crystal, space group, functional, density of states N(E) averaged over approximately E_F ± 0.4 eV [states/eV per atom]
TiZrSi2Ge2, P2, r2SCAN, 0.332